Computed values

1. PdRuSi4 (11-20) surface (R-3m, rhombohedral), slab thickness = 8.1 Å: PET-OMat-S (machine-learned potential) surface energy 1.10 J/m2
2. AlN2Sc (11-20) surface (P3m1, trigonal), slab thickness = 5.0 Å: DFT (r2SCAN) surface energy 1.73 J/m2
3. FeNi (100) surface (C2/m, monoclinic), slab thickness = 8.3 Å: SevenNet-0 (machine-learned potential) surface energy 1.73 J/m2
4. AlGaInP3 (110) surface (C2221, orthorhombic), slab thickness = 15.9 Å: DFT (PBE) (remark: doubtful: it includes the strain energy of another functional's geometry) surface energy 1.27 J/m2
5. Cd2MgO6Zn3 (10-10) surface (P31m, trigonal), slab thickness = 15.3 Å: DFT (PBE) surface energy 0.71 J/m2
6. GeLaPt2Si (010) surface (Pmm2, orthorhombic), slab thickness = 15.1 Å: PET-OMat-S (machine-learned potential) surface energy 0.90 J/m2
7. CdZn (11-20) surface (P-6m2, hexagonal), slab thickness = 8.7 Å: PW91 (remark: doubtful: it includes the strain energy of another functional's geometry) surface energy 0.41 J/m2
8. AgAuBa2Bi2 (11-20) surface (P-6m2, hexagonal), slab thickness = 5.0 Å: DFT (PBEsol) (remark: doubtful: it includes the strain energy of another functional's geometry) surface energy 0.69 J/m2